Simulation summary

compound & case & functional & a-axis lattice constant [Å] & length of lattice vector c [Å] & average nearest-neighbor distance at the 12-coordinate dopant site [Å] & relative change in volume per atom [%] \\
\hline
L10 PtPd & substitutional Pb on the Pt site, 12.5% Pb-doped, under -0.5% (001) epitaxial strain & DFT-PBEsol & 2.738 & 4.012 & 2.799 & 2.434 \\